Calculated properties

We ran r2SCAN meta-GGA on decohesion at a (100) layer of interstitial nitrogen atoms in cubic Mo [Im-3m] (N areal density 2.52 nm⁻², i.e. 1 per 4 in-plane primitive cells, uncharged cell, interlayer spacing 1.58 Å at the cut) (remark: not checked against measurements; r2SCAN probably overstates the clean faces' magnetism) and found that its change in the rigid work of separation per N atom (from the pure crystal's) is -2.04 eV, its peak traction (in rigid separation) is 39.5 GPa and its relative change in the peak traction (from the pure crystal's) is -7.9 %.